According to PET-MAD-S 1.6 (machine-learned potential), a sheet of Hf4S4TeSe3 (remark: doubtful: the cell and its end members may not have kept one structure) has an energy of mixing from HfSSe and HfSTe as such sheets of -1.142 meV/atom.

At the PET-OMAD-S (machine-learned potential) level, In4Sb3P (space group P-43m) shows a shear modulus (Hill average) of 19.65 GPa, a Young's modulus (Hill average) of 51.77 GPa, a highest zone-centre vibration of the computed cell of 277.1 cm⁻¹, an energy of mixing from InP and InSb in the F-43m structure of 28.14 meV/atom, a Poisson's ratio (Hill average) of 0.317 and a Vickers hardness (empirical estimate) of 2.967 GPa.